Simulation summary

| Formula | Space group | System | Functional | Remark | Result |
|---|---|---|---|---|---|
| Cd6ZnSe3Te4 | P1 | neutral Te interstitial, 28-atom cell, from the pure elements | r2SCAN | - | formation energy E_f 1.89 eV |
| BeAg2SnSe4(100) surface | I-4, no. 82 | 8.8 Å thin film | HSE06 | - | calculated energy gap 1.76 eV |
| tetragonal SrWO4 | - | Te_W, 1-in-10 replacement | HSEsol | - | calculated width of the largest electronic gap close to EF 5.375 eV; calculated energy separation between the highest filled and lowest empty states 5.375 eV |
| TaNbC(11-20) surface | P3m1, no. 156 | 6.2 Å thin film | HSE06 | - | N(E) within ~0.2 eV of EF 0.503 states/eV per atom |
| Sr2As(100) surface | I4/mmm, no. 139 | 4.8 Å thin film | PBEsol+D3(BJ) | - | workfunction 2.24 eV |
| Pd2AuSnSb | P3m1, no. 156 | Pb_Sn, 1-in-6 replacement | optB88-vdW | - | N(E) within ~0.4 eV of EF 0.405 states/eV per atom |
| TaSn2 | I4/mcm, no. 140 | Ta_Sn⁰, supercell size: 24 atoms | r2SCAN | - | N(E) within ~0.4 eV of EF 0.451 states/eV per atom |
| BaTiAs2O8 | P-3, no. 147 | - | PBEsol | - | atomic volume 14.3 Å³ per atom |
| ZrPt6Zn5 | Cmmm, no. 65 | - | PBEsol | - | elastic Debye temperature θD 300.6 K |
| CaLa2CrO6 | R-3 | W substituting for Cr, 1 in 4 | HSE06 | - | total spin magnetic moment of the cell 8 Bohr magnetons; highest spin moment of any atom 2.367 Bohr magnetons |
| tetragonal zircon BiVO4 | I41/amd | - | HSE06 | - | calculated Eg (direct) 3.876 eV |
| ScMnAl | Imma, no. 74 | Sc_Al⁰, supercell size: 36 atoms | r2SCAN | - | mean radial displacement of the defect's first coordination shell (positive outward) 0.050 Å; maximum displacement of a host atom from its unrelaxed position 0.097 Å |
| Al3B5N5P3 | Cm, no. 8 | 2D slab, layer count 1 | r2SCAN+D3(BJ)-ATM | - | reciprocal of the direction-averaged inverse hole effective mass 0.308 m_e |
| ZrTa2WC4(11-20) surface | R3m, no. 160 | 7.9 Å thin film | optB88-vdW | doubtful: it includes the strain energy of another functional's geometry | surface energy 3.31 J/m^2 |
| Ta2Se3(010) surface | P21/m, no. 11 | 6.7 Å thin film | HSE06 | - | calculated energy gap 0.00 eV |
| Hf3RhS6 | R-3 | (11-20) surface, 9.1 Å film | r2SCAN | - | N(E) within ~0.2 eV of EF 0.280 states/eV per atom |
| InGa3Al2As2Sb4 | P1, no. 1 | - | HSE06 | - | calculated energy gap 0.99 eV |
| L21 MnCo2Ge | - | Cr_Mn, dopant: Cr, 12.5% | r2SCAN | - | N(E) within ~0.4 eV of EF 0.375 states/eV per atom; spin polarisation near the Fermi level 64.21 %; total spin magnetic moment of the cell 39.1 Bohr magnetons; highest spin moment of any atom 3.255 Bohr magnetons |
| AgIn3 | P-6m2, no. 187 | - | HSE06 | - | N(E) within ~0.2 eV of EF 0.399 states/eV per atom; average Fermi velocity 11.13 10⁵ m/s |
| Pt5SSe4Te5 | P3m1, no. 156 | Br_Se (site 4 of 4), 1-in-12 replacement | SevenNet-l3i5 (machine-learned potential) | doubtful: it includes the strain energy of another functional's geometry | substitutional energy 0.10 eV |
| KBiO2(100) surface | C2/c, no. 15 | 12.8 Å thin film | TPSS | - | electron affinity (EA) 2.93 eV |
| Ta16Ru2C9 | R3m, no. 160 | dopants far apart | PBEsol | - | N(E) within ~0.4 eV of EF 0.407 states/eV per atom; pair interaction energy E_int (negative values indicate attraction) 0.076 eV |
| MgCuSb | Cmc21, no. 36 | Mg_Cu⁰, 24 atoms per supercell, pure elements as reference | HSE06 | doubtful: it includes the strain energy of another functional's geometry | formation energy E_f 0.79 eV |
| Mg4YPt2 | P42/mnm, no. 136 | - | PET-OMAD-S (machine-learned potential) | - | C44 28.84 GPa; Poisson's ratio (Hill) 0.344; longitudinal sound velocity vl (polycrystalline) 3.811 km/s; shear sound speed (polycrystalline) 1.860 km/s; elastic Debye temperature θD 230.2 K |